Calculated properties

Formula, System, Theory, Remark, Initial-state In 1s binding-energy shift (relative to its element's mean in the defect-free film) [eV], Initial-state In 1s binding-energy shift (relative to the same atom without the defect) [eV]
a-InGaZnO4, "In atom (bonded to 6 O; 3.59 Å from the defect) at an O vacancy (charge +2; the missing O was bonded to 1 In, 1 Ga and 2 Zn; nearest metals Zn at 2.2 Å, Zn at 2.4 Å, In at 2.4 Å, Ga at 3.0 Å and In at 3.6 Å)", r2SCAN meta-GGA, "not checked against measurements; a learned potential made the glass; includes a lasting rearrangement of the glass; without the cell's charged background, about 0.2 eV higher per unit of positive charge; with the core hole its sign may differ", -0.22, -0.07